formula	space group	theory	result	lab value
cubic Cs2Hg3Sn2	P-43m, #215	PBE	density 5.95 g/cm³; energy above competing phases 107 meV/atom; cohesive energy 1.34 eV/atom; states at Fermi level 0.18 per eV per atom	-
orthorhombic Pt2GeSi	Pmn21, #31	r2SCAN	density 12.94 g/cm³; energy above competing phases 17 meV/atom; cohesive energy 5.55 eV/atom; states at Fermi level 0.22 per eV per atom	-
monoclinic MnReO4	C2/m, #12	r²SCAN+U	density 7.57 g/cm³	-
orthorhombic Lu3O4F	Cmc21, #36	r2SCAN	density 8.90 g/cm³; cohesive energy 7.01 eV/atom	-
hexagonal LaAu2	P-62m, #189	r2SCAN	density 12.38 g/cm³; energy above competing phases 22 meV/atom; cohesive energy 4.46 eV/atom; states at Fermi level 0.72 per eV per atom	-
tetragonal KEuCr2O6	P4/mmm, #123	r2SCAN	density 5.97 g/cm³; energy above competing phases 123 meV/atom; cohesive energy 5.11 eV/atom; states at Fermi level 0.36 per eV per atom	-
Cs2PbMgBr6	Fm-3m	r²SCAN+rVV10	density 4.61 g/cm³; cohesive energy 3.21 eV/atom	-
Cs2Ga2GeAs4	C2/c	r2SCAN	density 4.78 g/cm³; energy above competing phases 25 meV/atom; cohesive energy 2.97 eV/atom	-
monoclinic TlAuPSe3	C2/m, #12	PBE	density 6.54 g/cm³; energy above competing phases 4 meV/atom; cohesive energy 2.95 eV/atom	-
KNa2Ni3O6	C2/m	r²SCAN+U	density 4.73 g/cm³; energy above competing phases 17 meV/atom	-
triclinic Cs3NiO2(O2)2	P-1, #2	r2SCAN	density 4.07 g/cm³; energy above competing phases 29 meV/atom; cohesive energy 3.44 eV/atom	-
CeAl2	Fd-3m	r2SCAN	density 5.06 g/cm³; energy above competing phases 5 meV/atom; cohesive energy 4.24 eV/atom; states at Fermi level 1.00 per eV per atom	density = 4.924 g/cm³ (X-ray density)